Calculated properties

bare Mo(110) slab, reacted H2O2 (split into 2 × OH (on Mo)), coverage 0.89 per nm² | r2SCAN on r2SCAN+rVV10 geometries (remark: other products may be lower) | surface work function in the presence of the adsorbate: 3.85 eV
O-precovered Ru(0001) (0.25 ML, hcp sites, 2×2), reacted SiMe3Cl (split into C3H9Si (on O) and Cl (on Ru)), coverage 0.99 per nm² | r2SCAN on r2SCAN+rVV10 geometries (remark: other products may be lower) | surface work function in the presence of the adsorbate: 4.61 eV